Ba1 H6 La1 Mn1 (F-43m, No. 216) by r2SCAN shifted to the HSE06 gap => static index of refraction (electronic only) 2.46, ion-clamped dielectric constant 6.05, 589 nm refractive index 2.99, direct absorption onset at α = 1 μm⁻¹ 2.06 eV, calculated absorption onset energy minus bandgap 0.36 eV, direct absorption onset at α = 10 μm⁻¹ 2.43 eV
Ca1 Mg4 S5 (C2/m, No. 12) by r2SCAN meta-GGA => hole effective mass m_h* at 9° from [001] 0.85 m0, m_h* (9° from a*) 1.3 m0, hole effective mass along the b axis 1.5 m0
ordered Ta0.5Nb2.5Pt (P-4m2, No. 115) by r2SCAN meta-GGA => real part of the dielectric constant at a wavelength of 633 nm -4.9, imaginary part of the dielectric constant at a wavelength of 633 nm 35
Ga1 Hf1 Zn1 (C2/m, No. 12) by r2SCAN meta-GGA => mean Hf Bader volume 15.6 Å3, mean Zn Bader volume 15.8 Å3, mean Ga Bader volume 18.3 Å3
B1 Nb4 Se5 (C2/m, No. 12) by r2SCAN meta-GGA => DOS at E_F 0.21 per eV per atom
In1 La1 Y2 (Immm, No. 71) by r2SCAN meta-GGA => unscreened Drude ħω_p 3.08 eV, smallest eigenvalue of the unscreened plasma frequency tensor 2.67 eV, energy of the lowest plasmon mode 11.91 eV, plasmonic quality factor −ε_1/ε_2 at 633 nm 0.17, absorptance averaged over the solar spectrum in the opaque limit 42 %, visible light transmission (VLT) through a 10 nm film 26 %
I2 Sn1 (C2/m, No. 12) by r2SCAN+rVV10 => energy above hull (E_hull) 0.0 meV per atom, E_coh 2.64 eV atom⁻¹, D_calc 5.37 g/cm^3, energy of formation including the spin-orbit interaction -0.499 eV atom⁻¹ [lab value: cohesive energy 2.27 eV per atom (heats of formation), density 5.29 g/cm³, formation enthalpy -0.4958 eV/atom (298 K)]
double perovskite Sr2SmBiO6 by HSE06 hybrid DFT (remark: 4f levels left out) => calculated bandgap 3.66 eV